DFT results

We ran harmonic transition-state theory on optB88-vdW//rev-vdW-DF2 on the reaction Ru(CH2CHCHCH2)(PhEt)* → Ru(PhEt)* + CH2CHCHCH2* on Ru(10-11) (PhEt: ethylbenzene) (remark: the same calculation in rev-vdW-DF2 missed its lab check on barriers; an adsorbate's ring lies on the surface, and has nearly left its metal) and found that its log10 of the forward rate coefficient in s⁻¹ at 200 °C is 11.5, its log10 of the forward rate coefficient in s⁻¹ at 300 °C is 11.7 and its log10 of the forward rate coefficient in s⁻¹ at 400 °C is 11.9. We ran harmonic transition-state theory on RPBE//rev-vdW-DF2 on the dissociation of adsorbed CCCHO into adsorbed CCCO and H on Rh(100) and found that its log10 of the forward rate coefficient in s⁻¹ at 200 °C is 8.3, its log10 of the forward rate coefficient in s⁻¹ at 300 °C is 9.4, its log10 of the forward rate coefficient in s⁻¹ at 400 °C is 10.2 and its log10 of the backward rate constant in site⁻¹ s⁻¹ at 300 °C and unit coverages is 5.9.